DFT results

orthorhombic Co8H (space group Cmmm); r²SCAN; largest local moment 2.00 μB; Js 1.91 T; absolute spin polarisation at the Fermi level 63 %; energy of the lowest non-ferromagnetic order relative to the ferromagnetic state 225.7 meV per magnetic atom
β-YF3-type LuF3; r2SCAN+D4; net magnetization 0.0 Bohr magnetons per atom
cubic Rb2AgCuF6 (space group Fm-3m); HSE06; E_f -2.1 eV/atom
rhombohedral Au3ZnAl3 (space group R3c); PBE; net magnetization 0.0 Bohr magnetons per atom
cubic GdAu3 (space group Pm-3m); r²SCAN; shear modulus 15 GPa; Young's modulus 43 GPa
orthorhombic Th2SbN2 (space group Cmce); PBE; ρ_calc 8.76 g/cm^3; energy above the convex hull of competing phases -182 meV atom⁻¹; cohesive energy (E_coh) 6.69 eV/atom [experiment: Th2SbN2 ((Na0.25Bi0.75)2O2Cl type, I4/mmm): density 9.17 g/cm³ (X-ray density)]
half-Heusler ErPtSb, species: N2, one step: N2; r²SCAN; energy released on N2 uptake 2.09 eV per molecule; gravimetric N2 uptake in the first step 2.4 %
K2PdS2 (space group Immm); r²SCAN; net magnetization 0.0 Bohr magnetons per atom
tetragonal Mn2Pd5Ge (space group P4/mmm); PBE; E_f -0.3 eV/atom
rhombohedral Mn3TeO6 (space group R-3); r2SCAN+U; E_f -1.8 eV/atom
orthorhombic Zr3H2 (space group Immm); r²SCAN; mean atomic volume 15 A^3/atom
orthorhombic PtPb2 (space group Pnnm); r²SCAN; mean atomic volume 26 A^3/atom
cubic Zr3Pt2Al (space group Fd-3m); r²SCAN (remark: the magnetic order is undecided); largest local moment 0.24 μB; Js 0.14 T; absolute spin polarisation at the Fermi level 29 %
orthorhombic CoF3 (space group Ibam); HSE06; net magnetization 0.0 Bohr magnetons per atom
tetragonal LiMnVF6 (space group P42nm); r2SCAN+U; E_f -3.1 eV/atom
tetragonal KOH·2H2O (space group P42mc); r2SCAN+rVV10; net magnetization 0.0 Bohr magnetons per atom